Computed values

crystal & symmetry & functional & maximum polar LO phonon wavenumber [cm⁻¹] & measured \\
\hline
CaO$_6$Y$_2$Zr & R3, #146 & DFT-r2SCAN & 658 & - \\
B3 aluminum antimonide & - & r2SCAN and r2SCAN+rVV10 & 337 & zone-centre LO phonon 340 cm⁻¹ (300 K) \\
MgMoO4·H2O & P-1 & DFT-r2SCAN & 3670 & - \\
KPt$_2$S$_3$ & R$\bar{3}$m, #166 & DFT-r2SCAN & 334 & - \\
CuCrS2 & R3m & r2SCAN and PBEsol+U & 410 & - \\
GeI$_2$ (germanium diiodide) & R$\bar{3}$m, #166 & r2SCAN and r2SCAN+rVV10 & 188 & - \\
SrBr$_2$·H$_2$O & Pnma, #62 & DFT-r2SCAN & 3698 & - \\
AuBiK$_2$ & Cmcm, #63 & r2SCAN and r2SCAN+rVV10 & 160 & - \\
Na4FeO4 & P-1 & r2SCAN+U and HSE06 & 732 & - \\
Ba2ZnSe3 & Pnma & r2SCAN and r2SCAN+rVV10 & 226 & - \\
B$_2$BaHfO$_6$ & R$\bar{3}$, #148 & DFT-r2SCAN & 1406 & - \\
SrAg2ZnF8 & P-1 & r2SCAN and HSE06 & 519 & - \\
Bi$_2$MgO$_4$ & C2/m, #12 & DFT-r2SCAN & 616 & - \\
tetragonal double perovskite barium yttrium tantalate & - & DFT-r2SCAN & 691 & - \\
Al$_6$Ca$_4$O$_{12}$S & I$\bar{4}$3m, #217 & DFT-r2SCAN & 910 & - \\
Cd$_2$MgTe$_4$Zn & I$\bar{4}$, #82 & r2SCAN and r2SCAN+rVV10 & 273 & - \\
Hf2Ni2AlBi & I-42d & DFT-r2SCAN & 315 & - \\
Bi$_2$O$_9$W$_2$ & Pbcn, #60 & DFT-r2SCAN & 1011 & - \\
Ba$_3$MnNb$_2$O$_9$ (barium manganese niobate) & P$\bar{3}$m1, #164 & r2SCAN+U and HSE06 & 791 & - \\
Ag$_2$F$_8$Sr & I422, #97 & DFT-r2SCAN & 631 & - \\
Nd2O2S & P-3m1 & DFT-r2SCAN & 533 & - \\
AlBaN$_7$O$_2$Si$_5$ & P1, #1 & DFT-r2SCAN & 1186 & - \\
FeI$_2$ (iron(II) iodide) & C2/m, #12 & r2SCAN+U+rVV10 and HSE06 & 204 & - \\
NiRh2F12 & P-1 & r2SCAN+U+rVV10 and HSE06 & 726 & - \\
EuFMoO$_4$ & P2$_1$/c, #14 & r2SCAN and HSE06 & 990 & - \\
MnSeTeZn & R3m, #160 & r2SCAN+rVV10 and HSE06 & 241 & - \\
Nd2MgSnO6 & P21/c & DFT-r2SCAN & 655 & - \\
InLa$_2$O$_6$Sc & P2$_1$/c, #14 & DFT-r2SCAN & 632 & - \\
B$_2$Cu$_2$SSe$_3$ & C2, #5 & DFT-r2SCAN & 630 & - \\
mullite-type BiMn$_2$O$_5$ & - & r2SCAN+U and HSE06 & 705 & - \\
CdCl$_3$H$_3$O & Pnma, #62 & r2SCAN and r2SCAN+rVV10 & 3222 & - \\
AsBeCsO$_4$ & Pna2$_1$, #33 & DFT-r2SCAN & 1030 & - \\